Computed values

orthorhombic ScIn2AlN4 (space group Pmm2) by PBE0 (remark: doubtful: it includes the strain energy of another functional's geometry) -> energy relative to the Pmmm order -34.31 meV/atom
tetragonal Fe3Co3Pb2C2 (space group P-4m2) by LDA (remark: doubtful: it includes the strain energy of another functional's geometry) -> energy relative to the Pmmm order -4.524 meV/atom
orthorhombic ZrGe2SiO8 (space group Amm2) by HSE06 (remark: doubtful: it includes the strain energy of another functional's geometry) -> energy relative to the Pmmm order -21.42 meV/atom